Simulation summary

At the r2SCAN level, AuCdTi2 (P21/m) (2 + 2 superlattice) shows an Au–neighbour distance averaged over the 14 closest atoms of 3.025 Å and a Cd–neighbour distance averaged over the 14 closest atoms of 3.049 Å.